Calculated properties

1. CoNiCl6 in P-31m, +3% uniaxial strain along [0001]: r²SCAN+rVV10 net magnetic moment μ 0.12 μB per atom
2. monoclinic HfZr<sub>2</sub>TaSe<sub>8</sub> in No. 10: r²SCAN+D3(BJ) theoretical energy band gap 0.00 eV
3. tetragonal Sc<sub>5</sub>RhAu<sub>4</sub> in No. 123: LAK (remark: doubtful: it includes the strain energy of another functional's geometry) ΔH<sub>f</sub> -0.81 eV atom⁻¹
4. monoclinic Cs<sub>3</sub>Au<sub>2</sub>I in No. 12, Immm order: PBEsol average volume per atom 49.2 Å³ per atom
5. tetragonal Zr<sub>12</sub>Cu<sub>3</sub>Ni in No. 139: PBEsol (remark: without LO-TO splitting) highest optical phonon frequency at Γ 214 cm⁻¹
6. tetragonal CsNa<sub>2</sub>VSe<sub>4</sub> in No. 121: PET-MAD-S 1.6+D3(BJ) (machine-learned potential) arithmetic mean of the Voigt and Reuss shear moduli 7.85 GPa, aggregate Young's modulus Y (VRH) 21.09 GPa, elastic tensor component C<sub>11</sub> 42.22 GPa, elastic tensor component C<sub>12</sub> 19.80 GPa, elastic tensor component C<sub>13</sub> 11.76 GPa, elastic tensor component C<sub>33</sub> 33.78 GPa
7. tetragonal CrRuIr<sub>2</sub> in No. 123: r2SCAN (remark: doubtful) elastic tensor component C<sub>12</sub> 174.8 GPa, elastic tensor component C<sub>13</sub> 191.3 GPa, elastic tensor component C<sub>33</sub> 479.7 GPa, elastic tensor component C<sub>44</sub> 243.6 GPa, largest atomic spin magnetic moment 2.549 μB, Voigt-Reuss-Hill Poisson ratio ν<sub>VRH</sub> 0.216
8. CrBrI2 in Cmcm: PBEsol+SOC (remark: not the ground state) net magnetic moment μ 0.75 μB per atom
9. hexagonal IrGa<sub>2</sub>Al<sub>6</sub> in No. 189: mBEEF mean density of states in a window of roughly ±0.2 eV centred on E<sub>F</sub> 0.296 states/eV per atom
10. trigonal Mg<sub>2</sub>SiS<sub>4</sub> in No. 164, +2% uniaxial strain along [11-20], other dimensions held: PBEsol CBM effective mass 0.31 m0
11. Fe6CoSi in P4/mmm, +1.5% biaxial strain in the (110) plane: OFR2 net magnetic moment μ 1.86 μB per atom
12. monoclinic LiTlO in No. 12: rVV10 CBM effective mass 0.33 m0